Simulation summary

Crystal, Symmetry, System, Method, Remark, Result
a-InGaZnO (In:Ga:Zn = 4:2:3), -, "Zn atom (bonded to 5 O; to 4 O without the defect; 3.52 Å from the defect) at an O vacancy (charge +2; the missing O was bonded to 2 In, 1 Ga and 1 Zn; nearest metals Zn at 1.8 Å, Ga at 2.5 Å, In at 2.6 Å, In at 2.7 Å and Zn at 3.5 Å)", LAK on r2SCAN geometries, such values missed their lab check; a learned potential made the glass; the structure isn't a minimum in HSE06, quadrupole coupling C_Q of ⁶⁷Zn 5.1 MHz
Σ5 (001) twist grain boundary in fcc Ir, -, -, r²SCAN, this method missed its lab check, grain boundary energy 1.34 J/m²; excess volume per area 0.26 Å
"H-transfer step from adsorbed CH3N(C)CH2 to the Ru(0001) surface, CH3N(C)CH2* → CH3N(C)CH* + H*", -, -, r2SCAN+rVV10//rev-vdW-DF2, not checked against measurements, reaction energy (each species adsorbed separately) -0.11 eV
α-cristobalite SiO2(101) with 4.9 single silanols per nm², -, "surface O atom (bonded to H and Si, and to Ta of the adsorbate; donating an H bond to O; level with the adsorbate-free surface's top heavy atom) beside the adsorbed product of the step Ta-O-H* + Hf(NMe2)4 → Ta-O-Hf(NMe2)3* + HNMe2 (earlier: TaCl5 binds at O-H and loses Cl as HCl, then H2O replaces the grafted group's Cl with OH, releasing HCl (four times)), coverage 0.61 per nm²", r2SCAN ΔSCF on r2SCAN+rVV10 geometries, "its lab check passed, but had no case like this; the product may have lower forms", "core-level O 1s binding energy (from the vacuum level of the adsorbate-free surface, calibrated to one measured line) 538.47 eV; core-level O 1s binding-energy shift (relative to the substrate's own line) 0.50 eV; initial-state part of the O 1s shift (relative to the substrate's own line) 0.33 eV; final-state (screening) part of the O 1s shift (relative to the substrate's own line) 0.17 eV"
Hf0.5Zr0.5O2 (polar orthorhombic Pca2₁) doped with Al on 12.5% of the cation sublattice and charge-balanced by vacancies on 3.12% of O sites, -, "Hf14Zr14Al4O62 SQS (one configuration), (001) film, in-plane strain 0% biaxial, single domain, long axis labelled 1, polarization axis labelled 3 with its sense taken from the fluorite parent", GGA-PBEsol, not checked against measurements; the polar phase is strongly distorted; a more distorted form of the stress-free polar phase is lower; linear only in small strains, elastic constant C44 71 GPa; elastic constant C55 29 GPa; elastic constant C66 59 GPa
"p(2×1)-O/Mo(110) (0.5 ML, threefold hollow)", -, "surface Mo atom (bonded to H, O and 10 Mo; 1.2 Å below the adsorbate-free surface's top heavy atom; one of 2 alike) beside reacted AsH3 (split into AsH (on Mo) and 2 × H (on Mo)), surface concentration Γ = 0.89 nm⁻²", r2SCAN on r2SCAN+rVV10 geometries, other products may be lower, "Bader charge of Mo (ground state) 0.46 e; Bader charge of Mo (with the core hole, counting its charge) 0.01 e"
HCO* dissociation to CH* + O* on O/Rh(111) with an initial coverage of 7.9 O atoms/nm², -, slab cell with a surface area of 1.01 nm², RPBE//rev-vdW-DF2, "not checked against measurements; the layer rearranges into a higher form than its reference, and a lower one may exist; the search may have missed a lower arrangement of the layer", reaction energy (each species adsorbed separately) 0.83 eV
"Y-doped m-ZrO2 (P21/c), 6.25 cat% Y, with 1.56% compensating O vacancies", -, "polar-phase (001) in-plane lattice, ε∥ = +3%, this phase in its lowest-energy epitaxial orientation, single quasirandom Zr30Y2O63 supercell", r2SCAN+rVV10, not checked against measurements, energy relative to the polar Pca21 film -87.8 meV per formula unit
pseudomorphic Ir/Pd(100), -, -, r2SCAN+rVV10, this method missed its lab check on wetting; the program warned about an electronic state; the slab's magnetism may be an artefact, "energy per atom to add monolayer 1 from the unstrained bulk metal (negative if it wets) 1.01 eV; energy per atom to add monolayer 2 from the unstrained bulk metal -0.16 eV; energy per atom to add monolayer 3 from the unstrained bulk metal 0.03 eV; change in surface energy from the first monolayer, against the bulk metal 2.14 J/m²; binding energy per atom of the first monolayer against free atoms (positive if bound) 6.57 eV; energy per atom to bury the first monolayer under the substrate's top layer -0.59 eV"
4H-carborundum, P63mc, "chlorine–boron defect pair (Cl_C–B_Si), 4H polytype, charge 0, C1 symmetry, atom: the defect's B, with 3 C as neighbours", PBEsol at r2SCAN's lattice, -, "single-atom (Einstein) wavenumber (stiffest axis, with all other atoms held) 754 cm-1"
Si(100)-(2×1) with one Cl on each dimer atom and adsorbed H2S, -, "adsorbed without dissociation, 0.85/nm²", r2SCAN+rVV10, -, deformation energy of the surface 0.00 eV; deformation energy of the adsorbate 0.00 eV; interaction energy of the deformed adsorbate and surface -0.17 eV; nonlocal dispersion term of the adsorption energy -0.09 eV; zero-point energy change on adsorption 0.03 eV; highest harmonic wavenumber of the adsorbate 2711 cm-1
gaseous PtCp, -, name: (cyclopentadienyl)platinum, ωB97M-V//ωB97X-D3(BJ), not checked against measurements, adiabatic electron affinity 1.44 eV
amorphous indium-zinc oxide (1:5 In:Zn), -, "O atom (bonded to 1 In and 3 Zn; 3.55 Å from the defect) at interstitial H (charge +1; as a hydroxyl; nearest metals Zn at 2.4 Å, Zn at 2.4 Å, Zn at 2.6 Å, Zn at 2.7 Å and Zn at 2.7 Å)", r²SCAN, such values missed their lab check; a learned potential made the glass, quadrupole coupling C_Q of ¹⁷O 1.81 MHz; field-gradient asymmetry η 0.50
cleavage of the CClBr2–I bond in gas-phase CClBr2I, -, -, ωB97M-V//ωB97X-D3(BJ), not checked against measurements, bond dissociation energy at 0 K 1.59 eV
Li substituting for Ta in amorphous Ta4N5, -, mean value over the sites sampled, RPBE on r2SCAN geometries, not checked against measurements; a learned potential made the glass, substitution energy (against bulk Li and bulk Ta) -0.17 eV
amorphous In2O3, -, "O atom (bonded to 4 In; 3.20 Å from the defect) at an O vacancy holding two H (charge +2; as one H on metal and a hydroxyl; the missing O was bonded to 4 In; nearest metals In at 2.0 Å, In at 2.1 Å, In at 2.7 Å, In at 2.8 Å and In at 3.8 Å)", LAK on r2SCAN geometries, such values missed their lab check; a learned potential made the glass, quadrupole coupling C_Q of ¹⁷O 2.80 MHz